Within r2SCAN + SOC, BiGaRh2S6 [P21/m, no. 11] (remark: The undoped crystal's own electrons and holes change the coefficient by 10 μV/K or more up to 10¹⁸ per cm³ at 600 K and up to 10¹⁹ at 900 K, and the second set's often at heavier doping and lower temperature too. Those values hang on the gap, and on giving electrons and holes the same relaxation time. r2SCAN usually makes a gap too narrow. HSE06 gives these bands a gap of 1.55 eV) is found to have a S_undoped(600 K) with DOS scattering of 180 μV/K and a S_undoped(900 K) with DOS scattering of 114 μV/K.